| crystal | symmetry | system | observed | functional | result |
|---|---|---|---|---|---|
| tetragonal MgSe<sub>3</sub>Zn<sub>2</sub> | I-4m2 | - | - | DFT (LDA) | reciprocal of the direction-averaged inverse hole effective mass 0.296 m_0; shear modulus (VRH average) 24.08 GPa; VRH Young's modulus 64.21 GPa; elastic stiffness constant C<sub>11</sub> 106.0 GPa; elastic stiffness constant C<sub>12</sub> 32.20 GPa |
| hexagonal BrCu | P6<sub>3</sub>mc | at the lattice parameters of CuCl | unstrained BrCu (F-43m): hole mass = 1.4 m_e (from emission band temperature shift, exciton-electron collision emission) | DFT-PBE | reciprocal of the direction-averaged inverse hole effective mass 0.513 m_0 |
| w-BN | P6<sub>3</sub>mc | - | BN (cubic (c-BN), F-43m): shear modulus = 405 GPa; BN (α, P63/mmc): Young's modulus = 84.83 GPa (ceramic, 298 K, hot-pressed, parallel to pressing direction) | DFT-PBEsol | reciprocal of the direction-averaged inverse hole effective mass 0.692 m_0; shear modulus (VRH average) 389.4 GPa; VRH Young's modulus 875.0 GPa; elastic stiffness constant C<sub>11</sub> 952.6 GPa; elastic stiffness constant C<sub>12</sub> 140.8 GPa; elastic stiffness constant C<sub>13</sub> 62.35 GPa |
| BeAl2C2 | P-3m1 | - | - | DFT-r2SCAN | reciprocal of the direction-averaged inverse hole effective mass 0.498 m_0 |